DFT results

r2SCAN predicts that Mg2 Rh1 Zn3 (R-3m) has a field gradient Vzz (Mg) of 0.99 ×10²¹ V/m², a field gradient's asymmetry (Mg) of 0.00, a quadrupole coupling size (Mg) of 4.75 MHz, a highest NQR line (Mg) of 1.43 MHz, a field gradient Vzz (Rh) of -3.91 ×10²¹ V/m² and a field gradient's asymmetry (Rh) of 0.00. r²SCAN+U gives NaCo2F6 (C2/m) a field gradient Vzz (Na) of 0.24 ×10²¹ V/m², a field gradient's asymmetry (Na) of 0.59, a quadrupole coupling size (Na) of 0.596 MHz, a highest NQR line (Na) of 0.315 MHz, a field gradient Vzz (Co) of 10.8 ×10²¹ V/m² and a field gradient's asymmetry (Co) of 0.80. r2SCAN gives Mg1 Pt2 Sn3 Sr2 (Cm) a field gradient Vzz (Mg) of 2.33 ×10²¹ V/m², a field gradient's asymmetry (Mg) of 0.24, a quadrupole coupling size (Mg) of 11.2 MHz and a highest NQR line (Mg) of 3.32 MHz. r2SCAN gives K2CdCr2O8·2H2O (P-1) a field gradient Vzz (Cr) of -1.14 ×10²¹ V/m², a field gradient's asymmetry (Cr) of 0.80, a quadrupole coupling size (Cr) of 4.15 MHz and a highest NQR line (Cr) of 2.28 MHz. r²SCAN+rVV10 predicts that Br2 I3 Li2 Na3 (I4/mmm) has a field gradient Vzz (Li) of 0.069 ×10²¹ V/m², a field gradient's asymmetry (Li) of 0.00, a quadrupole coupling size (Li) of 0.067 MHz, a highest NQR line (Li) of 0.034 MHz, a field gradient Vzz (Br) of -2.81 ×10²¹ V/m² and a field gradient's asymmetry (Br) of 0.00. r²SCAN+rVV10 predicts that LiTl2CdBr5 (Cmc21) has a field gradient Vzz (Li) of 0.091 ×10²¹ V/m², a field gradient's asymmetry (Li) of 0.40, a quadrupole coupling size (Li) of 0.088 MHz, a highest NQR line (Li) of 0.045 MHz, a field gradient Vzz (Cd) of -3.46 ×10²¹ V/m² and a field gradient's asymmetry (Cd) of 0.92. r²SCAN+rVV10 predicts that C2H7CmO8S (P-1) has a field gradient Vzz (S) of -0.99 ×10²¹ V/m², a field gradient's asymmetry (S) of 0.93, a quadrupole coupling size (S) of 1.67 MHz and a highest NQR line (S) of 0.945 MHz. r²SCAN+rVV10 predicts that Ge1 Te1 (P3m1) has a field gradient Vzz (Ge) of -4.52 ×10²¹ V/m², a field gradient's asymmetry (Ge) of 0.00, a quadrupole coupling size (Ge) of 21.4 MHz, a highest NQR line (Ge) of 3.57 MHz, a field gradient Vzz (Te) of -8.02 ×10²¹ V/m² and a field gradient's asymmetry (Te) of 0.00. r2SCAN predicts that α-Pb3V2O8 has a field gradient Vzz (V) of 2.46 ×10²¹ V/m², a field gradient's asymmetry (V) of 0.39, a quadrupole coupling size (V) of 3.10 MHz and a highest NQR line (V) of 0.654 MHz. r²SCAN+rVV10 predicts that Er1 P2 Se6 Tl1 (P2_1) has a field gradient Vzz (Tl) of 4.87 ×10²¹ V/m² and a field gradient's asymmetry (Tl) of 0.20. r²SCAN+rVV10 predicts that C5H5NICl (P-1) has a field gradient Vzz (N) of 1.86 ×10²¹ V/m², a field gradient's asymmetry (N) of 0.12, a quadrupole coupling size (N) of 0.921 MHz, a highest NQR line (N) of 0.719 MHz, a field gradient Vzz (I) of 5.23 ×10²¹ V/m² and a field gradient's asymmetry (I) of 0.21. r2SCAN predicts that Ga2 Sn1 Y2 (P4/mbm) has a field gradient Vzz (Y) of -6.99 ×10²¹ V/m², a field gradient's asymmetry (Y) of 0.69, a field gradient Vzz (Ga) of -7.96 ×10²¹ V/m², a field gradient's asymmetry (Ga) of 0.75, a quadrupole coupling size (Ga) of 32.9 MHz and a highest NQR line (Ga) of 17.9 MHz. r2SCAN predicts that Ge2 Ni8 Si1 (Immm) has a field gradient Vzz (Ge) of 1.05 ×10²¹ V/m², a field gradient's asymmetry (Ge) of 0.10, a quadrupole coupling size (Ge) of 4.96 MHz, a highest NQR line (Ge) of 0.826 MHz, a field gradient Vzz (Si) of 1.00 ×10²¹ V/m² and a field gradient's asymmetry (Si) of 0.90. r²SCAN+rVV10 gives laurionite-type Ba(OH)I a field gradient Vzz (I) of -2.99 ×10²¹ V/m², a field gradient's asymmetry (I) of 0.17, a quadrupole coupling size (I) of 49.7 MHz and a highest NQR line (I) of 14.8 MHz. r2SCAN gives Bi2 Ge1 O5 (Pnma) a field gradient Vzz (Ge) of 11.8 ×10²¹ V/m², a field gradient's asymmetry (Ge) of 0.33, a quadrupole coupling size (Ge) of 56.0 MHz and a highest NQR line (Ge) of 9.26 MHz. r2SCAN gives La4Ga2Si5 (P2/m) a field gradient Vzz (Ga) of 1.80 ×10²¹ V/m², a field gradient's asymmetry (Ga) of 0.07, a quadrupole coupling size (Ga) of 7.43 MHz and a highest NQR line (Ga) of 3.72 MHz.